- Cl3La3O6Re in P63/m, #176: r2SCAN+rVV10 compression modulus 105 GPa
- Cd2ClHHgO3 in C2/m, #12: r2SCAN+rVV10 compression modulus 32 GPa